Calculated properties

| compound | symmetry | system | theory | remark | kL (T = 200 K) [W m-1 K-1] | kL (T = 400 K) [W m-1 K-1] | kL (T = 600 K) [W m-1 K-1] |
|---|---|---|---|---|---|---|---|
| 3C-SiC | F-43m | interstitial Na, charge +1, no free-carrier scattering, 1e20 defects/cm³ | PBEsol (partly with r2SCAN force constants) + T-matrix and Boltzmann transport | the same calculation in r2SCAN missed its lab check on dopants that give free carriers; the defect's scattering is probably a little low; may not be converged in the phonon mesh | 402 | 190 | 130 |